[DFT (PBEsol)] O6Sc2TiV [R3, #146] (remark: not the ground state): cell volume per atom = 10.7 Å3/atom
[DFT (PBEsol)] F6RbRhSr [F-43m, #216]: electron effective mass m* = 1.83 m_0